* Fe_3/TiO2(110) (rutile, clean surface), unreacted with the surface: r2SCAN+rVV10 (remark: this method missed its lab check; depends on the slab's thickness) energy of the heaped or upright form less the flat-lying form 0.77 eV
* cluster of 6 tin atoms on a silanized, (101)-oriented α-cristobalite SiO2 substrate with 2.4 trimethylsilyloxy and 2.4 OH groups per square nanometre, unreacted with the surface: rev-vdW-DF2 (remark: the same calculation in r2SCAN+rVV10 missed its lab check; may include a change of the surface itself; the flat form isn't level) energy of the heaped or upright form less the flat-lying form -1.45 eV
* a 6-atom Zn cluster on monolayer MoTe2, unreacted with the surface: r2SCAN+rVV10 (remark: this method missed its lab check; a larger cell may hold a lower, longer shape) energy of the heaped or upright form less the flat-lying form 0.00 eV
* 5-atom Nb cluster on β-Si3N4(10-10) with 4.5 NH2 and 4.5 NH per nm², unreacted with the surface: r2SCAN+rVV10 (remark: this method missed its lab check; rests on an intact structure that is metastable against reacting with the surface; the flat form isn't level) energy of the heaped or upright form less the flat-lying form -1.49 eV
* Mn_2 cluster on 1L-MoSe2, unreacted with the surface: rev-vdW-DF2 (remark: the same calculation in r2SCAN+rVV10 missed its lab check; rests on an intact structure that is metastable against reacting with the surface) energy of the heaped or upright form less the flat-lying form 0.16 eV
* Mg_4 on clean Si(100)-p(2×2) with buckled dimers, unreacted with the surface: rev-vdW-DF2 (remark: the same calculation in r2SCAN+rVV10 missed its lab check; may include a change of the surface itself; an atom lies within the surface) energy of the heaped or upright form less the flat-lying form 1.59 eV
* a 4-atom Sn cluster on monolayer h-BN, unreacted with the surface: PBEsol (remark: the same calculation in r2SCAN+rVV10 missed its lab check) energy of the heaped or upright form less the flat-lying form 0.19 eV
* a 4-atom Zn cluster on monolayer 1T-HfS2, unreacted with the surface: rev-vdW-DF2 (remark: the same calculation in r2SCAN+rVV10 missed its lab check) energy of the heaped or upright form less the flat-lying form 0.33 eV
* 6-atom Fe cluster on a free-standing MoS2 monolayer with 1/16 of the top-layer S atoms removed, unreacted with the surface: rev-vdW-DF2 (remark: the same calculation in r2SCAN+rVV10 missed its lab check; the flat form isn't level) energy of the heaped or upright form less the flat-lying form -1.50 eV
* Mn_2 on Ru(0001) with 1 ML of H in fcc hollows, unreacted with the surface: RPBE (remark: the same calculation in r2SCAN+rVV10 missed its lab check; rests on an intact structure that is metastable against reacting with the surface) energy of the heaped or upright form less the flat-lying form 1.14 eV
* supported Sb_3 cluster on bare RuO2(110), unreacted with the surface: RPBE (remark: the same calculation in r2SCAN+rVV10 missed its lab check; the slab's magnetism may be an artefact) energy of the heaped or upright form less the flat-lying form 0.70 eV
* supported Au_3 cluster on bare NiAl(110), unreacted with the surface: RPBE (remark: the same calculation in r2SCAN+rVV10 missed its lab check) energy of the heaped or upright form less the flat-lying form 0.40 eV